Computed values

[Meep, on r2SCAN] PbSe2 (P-3m1): wire-grid polarizer extinction ratio at 365 nm = 17.1 dB, WGP transmittance at 365 nm = 62 %
[r2SCAN] Ca4Bi3 (I-43d, cubic): K0 = 37 GPa
[HSE06] wollastonite (monocalcium silicate) (P-1, triclinic): calculated min. direct gap = 6.82 eV
[r2SCAN] V2MoRe (Fm-3m, cubic): transport spin polarisation Pt (negative for minority spin) = 0.00 %, lowest Drude plasma frequency in any crystal direction = 7.04 eV, maximum directional plasma frequency ωp,max = 7.04 eV, resistivity scaling figure of merit ρ0 × λ = 8.0 10⁻¹⁶ Ω m², ρ0λ along the optimal transport axis = 8.0 10⁻¹⁶ Ω m², ρλ along the worst axis = 8.0 10⁻¹⁶ Ω m²